First-principles data

r2SCAN-D4//PBE0-D3(BJ) run on gas-phase reaction ScCl3(PH3) → ScCl3 + PH3 (remark: not checked against measurements) finished: bond dissociation energy at 298 K (as an enthalpy) = 88.9 kJ mol⁻¹
r2SCAN on r2SCAN+rVV10 geometries run on β-Si3N4(0001) with 6.0 NH2 and 6.0 NH per nm², O atom (in C5H13O2Si; bonded to C and Si; one of 2 alike) of the adsorbed product of the step N-H* + Si(nPr)(OMe)3 → N-Si(nPr)(OMe)2* + MeOH, coverage 0.67 per nm² (remark: the product may have lower forms) finished: ground-state Bader charge of O = -1.39 e, Bader charge on core-ionised O, counting the hole's positive charge = -0.78 e, core-hole-induced increase in the adsorbate's Bader electron count (overestimates CT) = 0.11, peak-to-peak variation of the initial-state oxygen 1s shift among like atoms = 0.27 eV
r2SCAN+rVV10 run on initially bare (-111)-oriented monoclinic ZrO2 with 0.8 × 10¹⁴ S atoms/cm² incorporated in place of O, surface unit cell of 1.33 nm² (remark: from a provisional projection) finished: mean ICOHP of the intact Zr–O back bonds before modification, for surface Zr bonded to 1 S of the added atoms = -4.44 eV, avg. ICOHP (Zr–O back bonds, intact), after modification, surface Zr bound to 1 added S = -4.51 eV
LDA on r2SCAN+rVV10 geometries run on a free-standing (100) film of 6 cation layers cut from polar orthorhombic (Pca21) Hf0.5Zr0.5O2, polar axis c, Hf and Zr in alternate planes, with 2 × (O replaced by 2 F) on each face per 26 Å² cell (remark: not checked against measurements) finished: surface energy γ (mean of both faces, relative to the crystal and free HF and H2O at 0 K) = -1.15 J/m2, E − E_ref (ref.: bulk monoclinic P21/c with isolated HF and H2O at 0 K) = -262.8 meV per cation, energy of the uncleaved crystal above the bulk monoclinic phase (space group P21/c) = 43.3 meV per cation, E(products) − E(reactants) per O replaced by 2 F when the clean slab reacts with HF and liberates H2O = -2.368 eV, vacuum level difference between the polar faces (positive minus negative) = -0.10 eV